Computed values

CdGe2O5 (P-1) by DFT-r2SCAN → calculated density 6.21 g/cm³, E_hull (compound itself excluded from the hull) 12 meV per atom, cohesive energy 4.55 eV per atom
Ta4C3 (R3m), (10-17) facet by DFT-r2SCAN → surface formation energy 2.59 J m⁻²
α-GeSe (Pnma) by r2SCAN+D4 → layer exfoliation energy 26.8 meV/Å², exfoliation energy excluding the vdW contribution 13.38 meV/Å²
Sc3SnO (Pm-3m) by r2SCAN+rVV10 → calculated density 5.19 g/cm³, E_hull (compound itself excluded from the hull) 67 meV per atom, cohesive energy 5.43 eV per atom, electronic density of states at the Fermi level N(E_F) 1.01 per eV per atom